First-principles data

formula & space group & functional & formation energy [eV/atom] \\
\hline
monoclinic Cu5Si (copper silicide) & C2/m & PBEsol & -0.1 \\